Crystal & System & Theory & Remark & Mean length of the stretching bonds [Å] & Cartesian force constant between the bond's two atoms (along the bond) [eV/Å²] \\
\hline
hydroxylated (101) face of α-cristobalite SiO$_{2}$ with 4.9 OH nm⁻² present as single silanols & band of the Si-O stretch of OH bonded to Al and Si (one mode per cell) at the reacting site after the step O-SiMe3* + AlMe3 → O-AlMe2* + SiMe4 (earlier: SiMe3(NMe2) binds at O-H and loses NMe2 as HNMe2), slab model with a cell area of 1.6 nm² & r2SCAN+rVV10 & the product may have lower forms & 1.684 & 17.9 \\